Compound; Symmetry; System; Theory; Strain averaged over the two transverse directions [%]
K2FeRuO6; R3m, no. 160; -0.5% uniaxial strain along [0001]; r2SCAN; 0.040